Task: estimate the PBEsol ΔSCF on r2SCAN+rVV10 geometries result for a surface O atom (bonded to Si, and to V of the adsorbate; 0.1 Å above the adsorbate-free surface's top heavy atom) beside the adsorbed product of the step O-H* + VOCl3 → O-VOCl2* + HCl on α-cristobalite SiO2(101) with 4.9 single silanols per nm² (coverage 0.61 per nm²) (remark: its lab check passed, but had no case like this; the product may have lower forms).
Answer: O 1s core ionization energy (relative to the vacuum level of the surface with no adsorbate, calibrated using one experimental peak) 537.95 eV and O 1s relative binding energy (substrate line set to zero) 0.01 eV